A surface Mo atom (bonded to O and 10 Mo, and to C of the adsorbate; 1.0 Å below the adsorbate-free surface's top heavy atom) beside intact adsorbed tricarbonyl(2,3-dimethylbutadiene)ruthenium on Mo(110), with half a layer of O in threefold hollows (2×1) (coverage 0.89 per nm²) was studied in r2SCAN+rVV10 (remark: at best metastable, as a reacted form is lower), where its bond length Mo-O equals 2.10 Å, its shortest bond length Mo-Mo equals 2.64 Å, its longest bond length Mo-Mo equals 3.31 Å and its bond length Mo-C (to the adsorbate) equals 2.28 Å.